First-principles data

We ran PBEsol on BaAl2ZrO6 [P2_1/m] (at 6 gigapascals) and found that its longest distance from O to its first shell of neighbours is 1.870 Å and its change in volume is -6.419 %.

We ran GFN1-xTB (tight binding) on Ge5Si [P3m1] (+2% biaxial (0001) strain at constant perpendicular cell length) (remark: doubtful: the gap is so narrow that the bands may be crossed or inverted) and found that its theoretical band gap is 0.10 eV.